* Ag2Pt5Cu [I4/mmm]: rVV10 ΔE_f 0.00 eV/atom
* ordered Ga0.875Al0.125Sb [#160]: SCAN+rVV10 (remark: doubtful: the gap is so narrow that the bands may be crossed or inverted) theoretical lowest direct band-gap energy E_dir 0.083 eV
* TlMgGaI2Br4 [C2]: r²SCAN (remark: without LO-TO splitting) ω_max(Γ) 243 cm^-1
* Sr2RuAlO6 [#225]: MACE-MPA-0 (machine-learned potential) (remark: not the ground state) compression modulus 157 GPa